beta-N₄Si₃ (No. 176), B–vacancy complex (B_Si–V_N), charge +1, spin 1/2, on the N site with 3 Si at a mean 1.73 Å, about Cs symmetry, nucleus: N with 3 Si at 1.70 to 1.76 Å, 1.7 Å from the atom with the most spin, mean of 2 alike | r2SCAN on HSE06 geometries (remark: this charge is never the stable one; in a test radical the isotropic part was over 25% off the all-electron value) | isotropic part of the nitrogen-14 hyperfine tensor: 7.42 MHz | nitrogen-14 anisotropic hyperfine parameter (A∥ − a)/2: 1.50 MHz